{"compound": "fluorite-type PtSn2", "system": "(110) biaxial strain, ε = -2.4%", "method": "PET-OMAD-S (machine-learned potential)", "remark": "without LO-TO splitting", "highest-frequency Γ mode without LO–TO splitting [1/cm]": 156}
{"compound": "Cu2AlGaCl8", "space_group": "C2", "method": "Hartree-Fock", "remark": "doubtful: it relaxed to a cell whose proportions differ from the given one's by over 8%", "volume per atom [Å^3/atom]": 35.5}
{"compound": "SrCa2Bi2", "space_group": "P-3m1", "method": "PET-OMat-S+D3(BJ) (machine-learned potential)", "volume per atom [Å^3/atom]": 36.9}
{"compound": "SnVS4", "space_group": "P2/m", "method": "rVV10", "crystal density [g cm⁻³]": 3.948, "mean nearest-neighbour (NN) spacing [Å]": 2.443, "unit-cell edge length a [Å]": 5.562, "lattice parameter b [Å]": 3.525, "unit-cell parameter c [Å]": 6.392, "angle between the a and c axes of the conventional cell [degrees]": 90.79}